Computed values

Li₃BaTa₄O₁₂ (Im-3, cubic), neutral O vacancy (VO), 40-atom simulation cell, with respect to the elemental phases
functional: PBEsol
formation energy: 6.61 eV

Pb4S3Te (Amm2), neutral Pb-on-Te antisite, 32-atom cell, from the pure elements
functional: PET-OMat-S (machine-learned potential)
formation energy: 2.34 eV

InGaAs₂ (Pmm2, orthorhombic), neutral Ga vacancy (VGa) (site 1 of 2), 24-atom simulation cell, with respect to the elemental phases
functional: r2SCAN
remark: doubtful
formation energy: 3.60 eV

Sc₄As₃S (Cmmm, orthorhombic), neutral S vacancy (VS), 32-atom simulation cell, with respect to the elemental phases
functional: HSE06
remark: doubtful: it includes the strain energy of another functional's geometry
formation energy: 4.62 eV

NbCo4Ag (F-43m), neutral H interstitial, 24-atom cell, from the pure elements
functional: HSE06
remark: doubtful: it includes the strain energy of another functional's geometry
formation energy: -0.12 eV

Hf4Zr3C2N5 (P1), neutral Hf vacancy (site 1 of 4), 42-atom cell, from the pure elements
functional: r2SCAN
formation energy: 2.14 eV

VGa2O4 (Imma), neutral O vacancy (next to 2 Ga and 2 V), 28-atom cell, from the pure elements
functional: AM05
remark: doubtful: it includes the strain energy of another functional's geometry
formation energy: 3.52 eV

MgY2Ni (P4/mmm), neutral Mg interstitial, 32-atom cell, from the pure elements
functional: r2SCAN
formation energy: 1.04 eV

Sr2TiAlO6 (Fm-3m), neutral Sr vacancy, 40-atom cell, from the pure elements
functional: r2SCAN
formation energy: 10.04 eV

Ga3N2P (R3), neutral N vacancy (site 2 of 2), 24-atom cell, from the pure elements
functional: MS1
remark: doubtful: it includes the strain energy of another functional's geometry
formation energy: 1.93 eV

Li₅Tl₂ (R-3m, rhombohedral), neutral Li vacancy (VLi) (site 2 of 3), 28-atom supercell, Li-rich conditions
functional: MACE-MPA-0 (machine-learned potential)
formation energy: 0.82 eV

Nb4Mn5Al (P4/mmm), neutral Mn vacancy (next to 6 Mn and 8 Nb), 40-atom cell, from the pure elements
functional: PBEsol
formation energy: 1.86 eV

FePt3Ni12 (I4/mmm), neutral Ni vacancy (next to 8 Ni and 4 Pt), 32-atom cell, from the pure elements
functional: MACE-MPA-0 (machine-learned potential)
formation energy: 1.35 eV

CaPt₃P (Pm, monoclinic), neutral Ca vacancy (VCa), 30-atom simulation cell, with respect to the elemental phases
functional: HSE06
remark: doubtful: it includes the strain energy of another functional's geometry
formation energy: 3.48 eV

SnSi8C (Cm), neutral Si vacancy (site 7 of 8), 30-atom cell, from the pure elements
functional: r2SCAN
remark: doubtful: a reported test of magnetic order or of stability may not show what is said of it
formation energy: 1.06 eV

YPtAu₂ (I-4m2, tetragonal), neutral Y on the Au site (YAu) (site 2 of 2), 36-atom simulation cell, with respect to the elemental phases
functional: HSE06
remark: doubtful: it includes the strain energy of another functional's geometry
formation energy: -0.02 eV

Cu₄In₃AlO₈ (C2/m, monoclinic), neutral Cu vacancy (VCu) (2-fold site), 32-atom simulation cell, with respect to the elemental phases
functional: HSE06
remark: doubtful: it includes the strain energy of another functional's geometry
formation energy: 1.78 eV

Y₂Sn₃Sb (I4₁/amd, tetragonal), neutral Y on the Sn site (YSn) (12-fold site), 24-atom simulation cell, with respect to the elemental phases
functional: OFR2
remark: doubtful: it includes the strain energy of another functional's geometry
formation energy: 1.06 eV

Pt₄S₂Se₅Te (P3m1, trigonal), neutral S vacancy (VS) (site 1 of 2), 36-atom simulation cell, with respect to the elemental phases
functional: HSE06+D3(BJ)
remark: doubtful: it includes the strain energy of another functional's geometry
formation energy: 2.42 eV

CoTeBr (Cm, monoclinic), neutral Co vacancy (VCo), 36-atom simulation cell, with respect to the elemental phases
functional: r2SCAN+rVV10
formation energy: 1.15 eV

Ga₅NAs₄ (Imm2, orthorhombic), neutral As on the Ga site (AsGa) (next to 4 As), 30-atom simulation cell, with respect to the elemental phases
functional: HSE06
remark: doubtful: it includes the strain energy of another functional's geometry
formation energy: 2.47 eV

Ni5Si2 (Cccm), neutral Ni vacancy (12-fold site), 28-atom cell, Si-rich
functional: SCAN+rVV10
remark: doubtful: it includes the strain energy of another functional's geometry
formation energy: 0.76 eV

Bi₂Sb₂STe₅, neutral Te vacancy (VTe) (site 3 of 5) in a sheet, 20-atom simulation cell, with respect to the elemental phases
functional: r2SCAN+D3(BJ)
remark: doubtful: it includes the strain energy of another functional's geometry
formation energy: 1.39 eV

double perovskite MgLa₂GeO₆, neutral O vacancy (VO), 30-atom simulation cell, with respect to the elemental phases
functional: HSE06
remark: doubtful: it includes the strain energy of another functional's geometry
formation energy: 5.37 eV

Ti4V2C3N3 (P3m1), neutral C interstitial, 48-atom cell, from the pure elements
functional: r2SCAN
formation energy: 5.45 eV

Ge₇C (P-43m, cubic), neutral Ge vacancy (VGe) (next to 1 C), 32-atom supercell, C-rich conditions
functional: MACE-MPA-0 (machine-learned potential)
formation energy: 1.43 eV

Ga5AlP2Sb4 (P1), neutral Ga vacancy (site 1 of 3), 24-atom cell, from the pure elements
functional: PET-OMat-S (machine-learned potential)
formation energy: 2.20 eV

ZrRu6P4 (P-6m2), neutral Ru vacancy (4-fold site), 33-atom cell, from the pure elements
functional: r2SCAN+D3(BJ)
formation energy: 1.62 eV

CsVI₃ (P6₃/mmc, hexagonal), neutral vanadium self-interstitial, 30-atom simulation cell, with respect to the elemental phases
functional: PBEsol
remark: not the ground state
formation energy: 1.85 eV

Sc₂Pd₈Te (P4/mmm, tetragonal), neutral H interstitial (Hᵢ), 33-atom simulation cell, with respect to the elemental phases
functional: HSE06
remark: doubtful: it includes the strain energy of another functional's geometry
formation energy: 0.19 eV

CsNiC₂N₂Br (I4/mmm, tetragonal), neutral N vacancy (VN), 28-atom simulation cell, with respect to the elemental phases
functional: PET-OMat-S (machine-learned potential)
formation energy: 4.84 eV

Y3ZnGa3Ge2 (P31m), neutral Ge vacancy, 27-atom cell, from the pure elements
functional: PBEsol
formation energy: 1.69 eV